According to DFT-PBEsol, NiMnBa2As2N (space group P1, triclinic) (spins parallel) has a volume of 20.3 Å^3/atom.